Relaxed structures from a DFT study of an ordered monolayer of the aminosilane C16H34F3NSi (O-H* + R-SiMe2(NMe2) → O-SiMe2R* + HNMe2, R = 12,12,12-trifluorododecyl) on hydroxylated α-Al2O3(0001), with 15.3 bridging OH per nm²

They can include metastable forms, forms that only their symmetry keeps from distorting, and reference structures, such as a clean host or a free molecule. Many lattices were held, and may come from another functional. Learned potentials proposed many of the starting structures, and made any amorphous part.

A slab (28 Al, 28 C, 6 F, 66 H, 48 O and 2 Si atoms), relaxed in rev-vdW-DF2 with the first 20 atoms held:
178
Lattice="-8.9827 3.1117 0 -2.6948 -7.7793 0 0 0 48" pbc="T T F"
Al -3.592 -3.111 1
Al -8.084 -1.556 1
Al 0.001 0 1
Al -4.49 1.556 1
O -4.269 -7.189 1.137
O -8.76 -5.633 1.137
O -5.887 -5.154 1.137
O -3.316 -4.77 1.137
O -10.379 -3.598 1.137
O -7.807 -3.214 1.137
O -5.167 -2.522 1.137
O -2.294 -2.043 1.137
O -9.658 -0.966 1.137
O -6.785 -0.487 1.137
O -4.214 -0.102 1.137
O -8.705 1.453 1.137
Al -1.796 -5.186 2.002
Al -6.287 -3.63 2.002
Al -2.694 -0.518 2.002
Al -7.185 1.038 2.002
Al -4.491 -5.705 2.301
Al -8.982 -4.147 2.301
Al -5.39 -1.038 2.299
Al -9.88 0.519 2.297
O -2.911 -6.16 3.306
O -7.4 -4.6 3.314
O -4.892 -4.117 3.295
O -2.077 -3.734 3.293
O -9.38 -2.556 3.298
O -6.576 -2.183 3.3
O -3.812 -1.485 3.296
O -1.295 -0.994 3.297
O -8.304 0.07 3.293
O -5.783 0.556 3.3
O -2.978 0.934 3.305
O -7.462 2.494 3.298
Al -3.594 -3.115 4.166
Al -8.088 -1.551 4.18
Al -4.493 1.554 4.191
Al -8.976 3.11 4.183
Al -1.802 -5.187 4.642
Al -6.296 -3.638 4.649
Al -2.688 -0.514 4.636
Al -7.179 1.045 4.632
O -8.566 -5.744 5.509
O -6.053 -5.282 5.532
O -3.323 -4.546 5.492
O -10.549 -3.688 5.533
O -7.83 -2.995 5.529
O -4.981 -2.626 5.474
O -2.479 -2.148 5.488
O -9.478 -1.086 5.504
O -6.977 -0.598 5.48
O -4.201 0.122 5.527
O -1.399 0.482 5.529
O -8.704 1.681 5.479
Al -5.398 -1.037 6.395
Al -9.874 0.519 6.407
Al -4.472 -5.701 6.463
Al -8.967 -4.142 6.487
Al -7.166 -6.215 6.796
Al -11.669 -4.658 6.777
Al -3.618 -3.081 6.751
Al -8.121 -1.565 6.79
O -4.774 -4.197 7.616
O -2.076 -3.582 7.594
O -6.526 -1.989 7.563
O -1.15 -1.117 7.621
O -8.483 0.007 7.626
H -7.62 0.467 7.57
O -5.748 0.502 7.614
O -3.113 -6.229 7.664
H -2.378 -5.571 7.688
O -10.13 -5.005 7.672
O -7.578 -4.672 7.653
H -6.805 -4.059 7.662
O -4.021 -1.539 7.658
H -3.234 -0.945 7.664
O -5.73 -6.652 7.886
O -9.145 -2.588 7.896
H -7.013 1.952 7.978
H -4.52 -4.441 8.523
H -1.921 -3.373 8.529
H -6.292 -2.011 8.501
H -0.813 -1.391 8.492
H -5.495 0.187 8.5
Si -9.067 -2.537 9.571
Si -2.954 1.023 9.561
H -9.912 -0.092 9.816
H -5.357 1.716 9.821
H -7.039 -3.972 9.92
H -11.273 -3.689 9.864
H -2.662 -1.457 9.865
H -3.646 -5.318 10.014
H -9.913 -4.758 10.227
H -1.107 -0.61 10.232
H -8.238 -0.336 10.185
H -5.124 -0.008 10.241
C -10.288 -3.731 10.343
C -7.406 -3.029 10.336
H -6.613 -2.26 10.274
C -9.236 -0.787 10.338
C -2.206 -0.55 10.29
C -4.676 -5.375 10.394
H -5.132 -4.374 10.371
C -4.692 1.014 10.353
H -2.655 -3.471 11.175
H -10.392 -3.521 11.42
H -7.577 -3.179 11.418
H -2.457 -0.532 11.367
H -4.593 -5.646 11.461
H -6.893 1.435 11.56
C -9.611 -0.713 11.834
C -4.751 1.367 11.851
H -7.069 -5.383 11.989
C -2.146 -3.87 12.072
H -2.493 -4.912 12.171
H -9.225 0.24 12.238
H -4.574 -2.686 12.409
H -9.106 -1.509 12.416
H -4.08 0.715 12.442
C -6.19 1.282 12.399
H -6.396 0.262 12.773
H -8.552 2.534 12.805
H -8.858 -4.468 13.136
H -2.242 -2.026 13.196
C -2.63 -3.06 13.274
C -4.157 -3.019 13.381
C -9.215 -5.461 13.478
H -4.545 -4.045 13.538
H -6.647 -1.861 13.612
H -4.055 -6.896 13.808
C -8.019 2.408 13.768
H -2.2 -3.477 14.204
H -8.377 1.447 14.186
H -10.672 -3.282 14.347
H -4.329 -1.067 14.296
H -8.656 -5.684 14.406
C -4.679 -2.101 14.486
C -6.205 -2.106 14.598
C -11.119 -4.233 14.705
C -3.657 -7.191 14.801
H -6.548 -3.133 14.833
H -8.741 -0.978 14.833
H -6.037 -5.674 15.003
H -1.411 -0.396 15.031
H -6.438 -0.105 15.389
H -4.242 -2.394 15.46
H -3.682 -5.19 15.64
H -10.703 -4.408 15.716
C -6.742 -1.137 15.654
C -8.262 -1.198 15.807
C -4.113 -6.186 15.859
C -5.634 -6.071 15.957
H -8.559 -2.232 16.065
H -3.372 0.697 16.079
H -1.874 -3.631 16.183
H -7.982 -4.533 16.255
H -8.66 0.805 16.542
H -6.27 -1.36 16.63
H -3.708 -6.491 16.842
C -8.807 -0.241 16.87
H -5.631 -4.186 17.037
C -6.09 -5.187 17.12
C -1.311 -3.612 17.13
C -7.614 -5.048 17.159
H -5.405 1.741 17.194
F -1.924 -1.319 17.438
H -10.439 -1.478 17.618
H -8.244 -0.365 17.81
C -1.978 -2.578 17.996
H -5.733 -5.62 18.07
F -3.311 -2.856 18.175
C -8.125 -4.273 18.345
F -9.485 -4.075 18.268
F -7.561 -3.025 18.439
F -1.419 -2.479 19.235
F -7.883 -4.904 19.528

A slab (28 Al, 12 H and 48 O atoms), relaxed in rev-vdW-DF2 with the first 20 atoms held:
88
Lattice="-8.9827 3.1117 0 -2.6948 -7.7793 0 0 0 48" pbc="T T F"
Al -3.592 -3.111 1
Al -8.084 -1.556 1
Al 0.001 0 1
Al -4.49 1.556 1
O -4.269 -7.189 1.137
O -8.76 -5.633 1.137
O -5.887 -5.154 1.137
O -3.316 -4.77 1.137
O -10.379 -3.598 1.137
O -7.807 -3.214 1.137
O -5.167 -2.522 1.137
O -2.294 -2.043 1.137
O -9.658 -0.966 1.137
O -6.785 -0.487 1.137
O -4.214 -0.102 1.137
O -8.705 1.453 1.137
Al -1.796 -5.186 2.002
Al -6.287 -3.63 2.002
Al -2.694 -0.518 2.002
Al -7.185 1.038 2.002
Al -4.49 -5.705 2.3
Al -8.982 -4.148 2.3
Al -5.39 -1.037 2.3
Al -9.879 0.519 2.301
O -2.913 -6.155 3.303
O -7.402 -4.602 3.298
O -4.889 -4.112 3.3
O -2.079 -3.735 3.299
O -9.38 -2.556 3.298
O -6.57 -2.18 3.299
O -3.811 -1.49 3.298
O -1.294 -0.997 3.296
O -8.304 0.066 3.3
O -5.788 0.555 3.296
O -2.975 0.935 3.3
O -7.467 2.49 3.297
Al -3.593 -3.111 4.174
Al -8.084 -1.557 4.188
Al -4.494 1.555 4.178
Al -8.977 3.11 4.181
Al -1.796 -5.185 4.642
Al -6.291 -3.629 4.638
Al -2.692 -0.518 4.636
Al -7.191 1.034 4.641
O -4.086 -7.296 5.505
O -6.077 -5.256 5.514
O -3.324 -4.543 5.511
O -10.566 -3.702 5.511
O -7.809 -3.007 5.508
O -4.982 -2.631 5.51
O -2.464 -2.153 5.495
O -9.469 -1.088 5.509
O -6.972 -0.6 5.498
O -4.215 0.122 5.494
O -8.708 1.68 5.5
O -5.882 2.034 5.501
Al -4.497 -5.701 6.424
Al -8.983 -4.157 6.44
Al -5.389 -1.025 6.438
Al -9.856 0.508 6.432
Al -2.724 -7.747 6.781
Al -3.589 -3.072 6.76
Al -8.074 -1.56 6.797
Al -4.524 1.545 6.777
O -5.654 -6.675 7.611
O -10.165 -5.125 7.631
O -2.068 -3.592 7.626
O -5.677 0.449 7.638
O -3.131 -6.2 7.684
H -2.365 -5.577 7.712
O -7.623 -4.721 7.711
H -6.784 -4.221 7.727
O -4.8 -4.154 7.685
O -9.221 -2.68 7.677
O -6.527 -1.916 7.693
O -3.983 -1.548 7.662
O -1.154 -1.112 7.673
H -3.218 -0.928 7.696
O -8.494 -0.014 7.673
H -7.716 0.593 7.712
H -6.067 -2.737 7.952
H -5.465 -6.531 8.55
H -4.416 -4.459 8.528
H -1.881 -3.337 8.543
H -8.835 -2.936 8.534
H -0.748 -1.41 8.507
H -5.454 0.071 8.506
H -9.977 -4.884 8.551

A slab (35 Al, 28 C, 6 F, 69 H, 60 O and 2 Si atoms), relaxed in rev-vdW-DF2 with the first 25 atoms held:
200
Lattice="-9.881 7.7793 0 -2.6948 -7.7793 0 0 0 48" pbc="T T F"
Al -2.694 -7.779 1
Al -3.592 -3.111 1
Al -8.084 -1.556 1
Al -4.49 1.556 1
Al -8.982 3.112 1
O -5.887 -5.154 1.137
O -3.316 -4.77 1.137
O -7.807 -3.214 1.137
O -5.167 -2.522 1.137
O -2.294 -2.043 1.137
O -9.658 -0.966 1.137
O -6.786 -0.487 1.137
O -4.214 -0.102 1.137
O -1.574 0.59 1.137
O -11.277 1.069 1.137
O -8.705 1.453 1.137
O -6.065 2.146 1.137
O -10.557 3.702 1.137
O -7.684 4.181 1.137
O -9.604 6.121 1.137
Al -1.796 -5.186 2.002
Al -6.287 -3.63 2.002
Al -2.694 -0.518 2.002
Al -7.185 1.038 2.002
Al -8.084 5.705 2.002
Al -4.491 -5.705 2.301
Al -0.898 -2.592 2.298
Al -5.388 -1.035 2.301
Al -9.882 0.518 2.301
Al -6.286 3.632 2.299
O -2.906 -6.161 3.305
O -4.889 -4.11 3.292
O -2.077 -3.736 3.288
O -6.568 -2.174 3.297
O -3.813 -1.484 3.302
O -1.295 -1.003 3.293
O -11.06 -0.621 3.305
O -8.302 0.065 3.306
O -5.787 0.56 3.302
O -2.981 0.932 3.305
O -10.279 2.107 3.295
O -7.465 2.489 3.296
O -4.714 3.182 3.3
O -9.199 4.737 3.297
O -6.684 5.232 3.298
Al -3.587 -3.113 4.171
Al -8.079 -1.555 4.179
Al -0.004 -0.01 4.188
Al -4.494 1.563 4.191
Al -8.981 3.111 4.168
Al -6.286 -3.623 4.636
Al -2.705 -0.516 4.644
Al -7.187 1.039 4.645
Al -11.673 2.58 4.638
Al -8.082 5.711 4.64
O -3.314 -4.546 5.484
O -7.812 -2.98 5.493
O -4.977 -2.633 5.5
O -2.474 -2.152 5.49
O -9.491 -1.072 5.539
O -6.953 -0.582 5.52
O -4.24 0.121 5.531
O -1.376 0.47 5.484
O -11.449 0.948 5.539
O -8.712 1.677 5.496
O -5.882 2.029 5.529
O -3.386 2.524 5.489
O -10.372 3.591 5.482
O -7.857 4.075 5.487
O -9.593 6.348 5.521
Al -4.488 -5.703 6.392
Al -6.276 3.639 6.426
Al -10.777 5.182 6.415
Al -5.371 -1.048 6.47
Al -9.88 0.525 6.479
Al -8.996 3.13 6.744
Al -2.706 -7.761 6.804
Al -3.61 -3.101 6.763
Al -8.094 -1.524 6.769
Al -4.513 1.568 6.81
O -2.92 1.087 7.535
O -3.12 -6.195 7.636
O -2.063 -3.586 7.612
O -6.549 -2.003 7.6
O -8.477 0.018 7.646
O -10.141 2.026 7.645
O -7.449 2.656 7.604
O -9.396 4.661 7.624
H -2.351 -5.577 7.656
O -4.761 -4.211 7.659
H -6.797 -4.05 7.692
O -3.979 -1.571 7.667
O -1.182 -1.111 7.662
H -3.218 -0.942 7.674
H -7.752 0.686 7.657
O -4.887 3.129 7.684
O -6.539 5.131 7.68
H -8.621 5.267 7.658
O -11.116 -0.394 7.87
O -5.545 0.486 7.911
H -4.37 -4.541 8.489
H -1.909 -3.334 8.537
H -6.358 -1.841 8.536
H -0.849 -1.422 8.523
H -2.692 1.216 8.466
H -9.844 1.78 8.538
H -7.303 2.915 8.529
H -6.127 4.808 8.503
Si -11.101 -0.492 9.546
Si -5.399 0.479 9.576
H -1.825 -5.148 9.723
H -3.403 -7.08 9.941
H -8.198 4.781 9.923
H -5.054 -1.976 9.979
H -2.908 0.174 10.033
H -9.002 0.834 10.041
H -7.48 1.854 10.017
H -3.374 1.926 10.049
H -8.698 -0.9 10.1
H -9.891 5.256 10.081
H -6.78 -1.581 10.332
C -9.442 -0.127 10.331
C -3.697 0.898 10.293
H -5.975 2.759 10.309
C -8.859 5.593 10.26
C -5.742 -1.21 10.376
C -12.304 0.673 10.444
C -6.474 1.781 10.461
C -11.809 2.103 10.687
H -2.272 -2.889 10.913
H -10.793 2.081 11.13
H -3.849 -4.798 11.208
H -9.601 -0.094 11.422
H -12.467 0.187 11.429
H -3.801 0.864 11.389
H -8.741 5.706 11.352
H -5.516 -1.1 11.45
C -2.821 -4.86 11.622
C -2.275 -3.455 11.869
C -6.642 1.488 11.963
H -6.671 4.378 11.954
H -2.349 -0.759 12.138
H -7.122 0.501 12.083
H -8.454 2.645 12.247
H -11.094 4.252 12.177
H -5.65 1.402 12.447
H -2.917 -5.395 12.588
H -4.109 -2.572 12.596
C -7.472 2.513 12.745
C -3.049 -2.65 12.908
C -6.823 3.885 12.933
H -9.566 -1.168 12.989
C -2.473 -1.251 13.12
H -2.664 1.527 13.242
H -5.812 3.761 13.371
H -8.696 4.845 13.405
H -1.456 -1.334 13.548
H -4.361 -0.316 13.592
H -7.69 2.092 13.744
H -10.135 1.244 13.797
C -7.672 4.793 13.827
H -3.056 -3.2 13.87
C -9.823 -1.566 13.986
C -3.342 -0.378 14.022
H -11.766 -0.624 14.118
H -5.896 -3.993 14.173
C -2.798 1.034 14.225
H -8.874 -1.584 14.551
C -10.809 -0.623 14.676
H -1.79 0.977 14.678
H -4.736 1.87 14.707
C -10.303 0.815 14.804
H -7.789 4.325 14.825
F -6.337 -1.533 14.939
H -10.611 3.648 14.855
H -3.464 -0.867 15.005
H -2.355 -6.021 15.066
C -3.703 1.897 15.105
C -5.927 -4.43 15.188
H -9.316 0.811 15.306
H -4.893 -4.4 15.574
C -11.263 1.709 15.592
H -7.866 -3.575 15.705
H -11.047 -1.015 15.682
C -10.732 3.125 15.821
F -1.058 -1.688 15.995
C -6.829 -3.578 16.082
H -3.755 1.46 16.12
C -6.388 -2.141 16.17
H -2.763 -3.686 16.267
H -9.729 3.07 16.279
H -11.468 1.235 16.571
C -1.778 -3.847 16.736
F -5.136 -2.014 16.719
F -7.232 -1.387 16.94
H -6.853 -3.971 17.112
C -1.243 -2.487 17.097
H -1.949 -4.381 17.685
F -9.911 5.227 17.734
F -2.089 -1.808 17.93

A slab (35 Al, 28 C, 6 F, 69 H, 60 O and 2 Si atoms), relaxed in rev-vdW-DF2 with the first 25 atoms held:
200
Lattice="-9.881 7.7793 0 -2.6948 -7.7793 0 0 0 48" pbc="T T F"
Al -2.694 -7.779 1
Al -3.592 -3.111 1
Al -8.084 -1.556 1
Al -4.49 1.556 1
Al -8.982 3.112 1
O -5.887 -5.154 1.137
O -3.316 -4.77 1.137
O -7.807 -3.214 1.137
O -5.167 -2.522 1.137
O -2.294 -2.043 1.137
O -9.658 -0.966 1.137
O -6.786 -0.487 1.137
O -4.214 -0.102 1.137
O -1.574 0.59 1.137
O -11.277 1.069 1.137
O -8.705 1.453 1.137
O -6.065 2.146 1.137
O -10.557 3.702 1.137
O -7.684 4.181 1.137
O -9.604 6.121 1.137
Al -1.796 -5.186 2.002
Al -6.287 -3.63 2.002
Al -2.694 -0.518 2.002
Al -7.185 1.038 2.002
Al -8.084 5.705 2.002
Al -4.491 -5.705 2.301
Al -0.898 -2.593 2.297
Al -5.388 -1.035 2.301
Al -9.881 0.517 2.301
Al -6.286 3.631 2.299
O -2.907 -6.162 3.303
O -4.89 -4.109 3.293
O -2.078 -3.738 3.287
O -6.567 -2.172 3.3
O -3.814 -1.485 3.301
O -1.295 -1.004 3.292
O -11.059 -0.622 3.303
O -8.301 0.064 3.309
O -5.787 0.559 3.304
O -2.982 0.932 3.304
O -10.278 2.106 3.296
O -7.465 2.488 3.297
O -4.714 3.183 3.3
O -9.199 4.736 3.294
O -6.683 5.232 3.301
Al -3.588 -3.113 4.172
Al -8.078 -1.554 4.184
Al -0.004 -0.011 4.183
Al -4.494 1.562 4.189
Al -8.981 3.111 4.168
Al -6.285 -3.621 4.638
Al -2.706 -0.518 4.643
Al -7.187 1.04 4.649
Al -11.675 2.579 4.637
Al -8.079 5.711 4.639
O -3.316 -4.549 5.483
O -7.806 -2.975 5.496
O -4.982 -2.632 5.509
O -2.479 -2.16 5.48
O -9.489 -1.065 5.543
O -6.955 -0.574 5.54
O -4.237 0.12 5.534
O -1.379 0.473 5.479
O -11.453 0.944 5.534
O -8.712 1.672 5.501
O -5.879 2.031 5.524
O -3.383 2.523 5.489
O -10.37 3.59 5.478
O -7.861 4.074 5.486
O -9.59 6.343 5.514
Al -4.487 -5.703 6.396
Al -6.278 3.639 6.421
Al -10.78 5.174 6.403
Al -5.368 -1.044 6.484
Al -9.886 0.525 6.483
Al -8.997 3.129 6.746
Al -3.608 -3.103 6.767
Al -8.095 -1.519 6.781
Al -0.019 0.015 6.791
Al -4.507 1.574 6.802
O -2.92 1.086 7.549
O -3.118 -6.198 7.639
O -2.061 -3.599 7.608
O -6.552 -1.991 7.636
O -1.205 -1.132 7.597
O -10.149 2.026 7.629
O -7.452 2.65 7.598
O -9.4 4.66 7.646
O -6.554 5.125 7.641
H -2.346 -5.582 7.66
O -4.759 -4.214 7.664
H -6.809 -4.036 7.696
O -3.975 -1.572 7.67
H -3.213 -0.943 7.671
O -8.504 0.003 7.701
H -7.784 0.679 7.702
O -4.891 3.132 7.677
H -8.623 5.265 7.659
O -11.147 -0.382 7.885
O -5.532 0.491 7.909
H -4.357 -4.542 8.489
H -1.883 -3.38 8.537
H -0.932 -1.424 8.482
H -2.723 1.279 8.477
H -9.89 1.768 8.529
H -7.317 2.903 8.525
H -6.201 4.825 8.497
H -6.365 -1.779 8.564
H -1.116 0.157 9.494
Si -11.221 -0.438 9.559
Si -5.392 0.583 9.572
H -8.585 4.811 9.803
H -5.052 -1.901 9.932
H -3.572 2.32 9.907
H -7.66 1.709 10.026
H -9.675 -2.272 10.179
H -2.91 0.665 10.226
H -6.252 2.81 10.195
H -2.316 -1.924 10.328
H -7.576 -1.789 10.28
C -0.346 0.071 10.269
H -9.003 0.451 10.288
C -3.797 1.311 10.295
H -10.206 1.795 10.345
C -8.065 5.657 10.271
C -6.619 1.781 10.355
C -5.522 -1.081 10.509
C -10.049 0.71 10.486
H -2.882 -6.66 10.593
H -10.706 4.97 10.761
C -1.564 -2.072 11.132
C -6.876 -1.508 11.092
H -4.828 -0.922 11.36
H -4.003 1.428 11.375
H -6.614 1.613 11.446
H -8.29 5.657 11.352
H -3.602 -4.059 11.491
C -0.889 -0.733 11.458
H -6.314 -3.542 11.608
H -7.356 -0.648 11.597
H -10.242 0.521 11.559
H -6.12 4.51 11.763
H -1.646 -0.12 11.978
H -2.074 -4.743 12.085
C -6.787 -2.666 12.094
H -9.979 6.868 12.213
C -2.863 -4 12.316
C -2.259 -2.603 12.388
C -8.165 -3.051 12.626
H -3.057 -1.887 12.665
H -4.864 -5.826 12.786
H -7.515 3.059 12.837
H -6.115 -2.375 12.925
H -8.624 -2.171 13.123
H -5.003 2.671 13.103
H -1.534 -2.58 13.222
H -3.402 -6.513 13.505
H -9.011 1.232 13.531
C -3.545 -4.362 13.639
C -5.541 3.523 13.563
C -4.183 -5.745 13.655
H -4.328 -3.607 13.847
C -6.999 3.128 13.814
H -3.748 0.496 13.942
H -6.606 1.017 14.086
H -10.65 -0.614 14.274
H -7.515 3.942 14.354
H -2.808 -4.278 14.462
H -5.025 3.734 14.519
H -2.372 -0.413 14.585
C -8.681 1.393 14.576
C -7.209 1.815 14.565
C -3.063 0.418 14.812
C -2.272 1.721 14.931
F -9.681 5.31 14.864
H -5.432 -1.011 14.978
H -9.296 2.227 14.965
H -8.298 -0.685 15.065
H -5.662 -5.226 15.151
C -10.415 -0.32 15.314
C -8.958 0.139 15.401
H -4.091 -2.037 15.534
H -11.087 0.519 15.566
H -6.835 1.903 15.603
H -4.275 -6.119 15.793
C -4.728 -1.181 15.811
C -3.879 0.068 16.057
H -7.305 5.448 16.051
C -9.394 5.739 16.139
H -4.535 0.914 16.327
C -7.996 6.284 16.255
F -0.47 -1.109 16.454
H -8.692 0.328 16.457
F -6.367 -2.68 16.673
H -3.203 -0.102 16.912
C -5.548 -1.619 16.994
F -9.601 4.666 16.961
H -10.544 -1.2 17.306
F -6.37 -0.627 17.464
F -4.779 -2.024 18.047

A slab (35 Al, 28 C, 6 F, 69 H, 60 O and 2 Si atoms), relaxed in rev-vdW-DF2 with the first 25 atoms held:
200
Lattice="-9.881 7.7793 0 -2.6948 -7.7793 0 0 0 48" pbc="T T F"
Al -2.694 -7.779 1
Al -3.592 -3.111 1
Al -8.084 -1.556 1
Al -4.49 1.556 1
Al -8.982 3.112 1
O -5.887 -5.154 1.137
O -3.316 -4.77 1.137
O -7.807 -3.214 1.137
O -5.167 -2.522 1.137
O -2.294 -2.043 1.137
O -9.658 -0.966 1.137
O -6.786 -0.487 1.137
O -4.214 -0.102 1.137
O -1.574 0.59 1.137
O -11.277 1.069 1.137
O -8.705 1.453 1.137
O -6.065 2.146 1.137
O -10.557 3.702 1.137
O -7.684 4.181 1.137
O -9.604 6.121 1.137
Al -1.796 -5.186 2.002
Al -6.287 -3.63 2.002
Al -2.694 -0.518 2.002
Al -7.185 1.038 2.002
Al -8.084 5.705 2.002
Al -4.49 -5.705 2.301
Al -0.898 -2.592 2.299
Al -5.388 -1.034 2.301
Al -9.881 0.518 2.301
Al -6.286 3.631 2.299
O -2.906 -6.16 3.304
O -4.889 -4.111 3.291
O -2.077 -3.735 3.289
O -6.568 -2.175 3.297
O -3.813 -1.484 3.302
O -1.294 -1.003 3.293
O -11.06 -0.621 3.304
O -8.303 0.065 3.306
O -5.787 0.561 3.303
O -2.981 0.932 3.307
O -10.278 2.108 3.296
O -7.464 2.489 3.298
O -4.715 3.181 3.301
O -9.199 4.738 3.299
O -6.685 5.232 3.298
Al -3.588 -3.113 4.17
Al -8.08 -1.555 4.178
Al -0.003 -0.009 4.187
Al -4.494 1.562 4.196
Al -8.98 3.111 4.17
Al -6.287 -3.625 4.636
Al -2.704 -0.516 4.644
Al -7.187 1.039 4.645
Al -11.672 2.582 4.638
Al -8.082 5.711 4.64
O -3.314 -4.546 5.483
O -7.814 -2.982 5.491
O -4.975 -2.635 5.495
O -2.472 -2.151 5.49
O -9.49 -1.07 5.538
O -6.952 -0.583 5.517
O -4.24 0.12 5.535
O -1.377 0.471 5.484
O -11.449 0.951 5.537
O -8.71 1.679 5.498
O -5.883 2.025 5.536
O -3.388 2.523 5.49
O -10.371 3.592 5.484
O -7.855 4.075 5.491
O -9.592 6.35 5.52
Al -4.491 -5.702 6.393
Al -6.273 3.639 6.428
Al -10.775 5.184 6.416
Al -5.371 -1.054 6.463
Al -9.88 0.528 6.48
Al -8.991 3.132 6.748
Al -2.705 -7.757 6.801
Al -3.608 -3.103 6.76
Al -8.094 -1.523 6.766
Al -4.518 1.563 6.822
O -2.921 1.09 7.541
O -3.122 -6.191 7.632
O -2.062 -3.583 7.613
O -6.547 -2.009 7.585
O -8.475 0.017 7.646
O -7.446 2.654 7.615
O -9.392 4.666 7.624
H -2.355 -5.57 7.656
O -4.762 -4.208 7.658
H -6.795 -4.056 7.696
O -3.98 -1.573 7.663
O -1.178 -1.108 7.664
H -3.219 -0.944 7.666
H -7.747 0.682 7.669
O -10.132 2.029 7.65
O -4.889 3.127 7.688
O -6.539 5.133 7.678
H -8.617 5.271 7.659
O -11.113 -0.378 7.862
O -5.54 0.478 7.932
H -4.376 -4.537 8.489
H -1.918 -3.323 8.537
H -6.352 -1.86 8.523
H -0.834 -1.418 8.521
H -2.689 1.206 8.472
H -9.814 1.774 8.533
H -7.289 2.912 8.537
H -6.131 4.818 8.506
Si -11.097 -0.44 9.54
Si -5.359 0.394 9.594
H -11.604 2.673 9.693
H -3.385 -6.992 9.938
H -2.911 -0.152 9.933
H -8.132 4.862 9.939
H -5.131 -2.099 9.998
H -8.678 -0.806 10.036
H -9.846 5.259 10.009
H -9.025 0.92 10.111
H -7.324 1.926 10.122
H -3.182 1.623 10.153
C -8.845 5.643 10.247
H -6.85 -1.623 10.261
C -9.44 -0.073 10.326
C -3.615 0.617 10.292
H -5.514 3.624 10.346
C -5.801 -1.295 10.352
C -12.284 0.747 10.433
C -6.382 1.642 10.622
C -11.751 2.165 10.663
H -2.054 -2.813 10.872
H -3.757 -4.622 11.118
H -10.748 2.116 11.132
C -5.689 2.902 11.169
H -8.786 5.753 11.343
H -5.631 -1.184 11.437
H -9.599 -0.126 11.417
H -12.448 0.271 11.423
H -3.71 0.485 11.383
H -6.721 1.041 11.492
C -2.748 -4.745 11.565
H -4.682 2.658 11.554
C -2.122 -3.377 11.826
H -8.374 -2.256 11.862
H -7.524 3.747 11.951
H -1.972 -0.681 12.144
H -10.957 4.26 12.162
C -6.485 3.574 12.294
H -2.905 -5.268 12.528
H -3.898 -2.336 12.486
C -8.576 -2.877 12.754
C -2.865 -2.518 12.843
C -2.177 -1.179 13.109
H -8.455 -0.247 13.132
H -2.374 1.635 13.149
H -6.563 2.873 13.149
H -7.588 -3.051 13.223
H -7.774 5.819 13.212
H -1.187 -1.352 13.574
H -4.036 -0.186 13.579
C -9.478 -2.073 13.694
H -2.971 -3.081 13.79
H -10.843 0.316 13.801
H -9.141 2.141 13.846
C -8.933 -0.679 14.033
C -3.01 -0.254 13.994
C -2.448 1.157 14.145
H -5.419 -3.844 14.236
C -10.013 0.279 14.537
H -1.417 1.108 14.544
H -6.974 5.138 14.626
H -4.345 2.059 14.667
H -11.433 2.691 14.723
H -8.131 -0.755 14.786
C -9.506 1.698 14.793
H -9.743 4.531 14.839
H -3.132 -0.705 14.995
C -3.311 2.022 15.064
C -5.473 -4.335 15.224
F -5.767 -1.414 15.153
C -10.57 2.606 15.413
H -10.454 -0.124 15.467
H -8.631 1.655 15.47
H -4.441 -4.37 15.617
H -7.378 -3.427 15.779
C -10.048 4.002 15.76
H -2.101 -2.763 15.885
F -0.285 -0.822 15.916
H -3.38 1.539 16.057
C -6.346 -3.5 16.163
C -5.843 -2.094 16.343
H -10.958 2.125 16.331
H -9.142 3.907 16.385
C -1.213 -2.949 16.51
F -4.586 -2.054 16.892
C -0.707 -1.605 16.964
H -6.397 -3.957 17.165
F -6.651 -1.353 17.163
H -1.555 -3.479 17.415
F -1.671 -0.886 17.618
F -9.522 6.073 17.819
